When a Ni_Si center in 4H-carborundum (at the h site of Si, total magnetic moment 1 μ_B for q = +1 and 2 μ_B for q = 0) is calculated with DD-r2SCAN (remark: such values missed their lab check), the vertical emission energy for radiative capture of an electron by the defect in charge state +1 is 2.69 eV, the vertical photoionization energy for electron emission from charge state 0 is 3.25 eV, the vertical emission energy for radiative hole capture at charge state 0 is 0.25 eV and the optical ionization energy (vertical) for hole detrapping from charge +1 is 0.81 eV.